DFT results

## aqueous [Ca(NH3)(OH)(H2O)5]⁺, capped trigonal prismatic, singlet
B3LYP-D4/C-PCM with 12 explicit outer waters results
dav(Ca–N_ammine): 2.523 Å
average Ca–O(hydroxide) bond length: 2.333 Å
⟨r(Ca–OH2)⟩: 2.499 Å
total number of HBs donated to the outer solvating waters: 10
no. of H-bonds accepted from outer H₂O: 6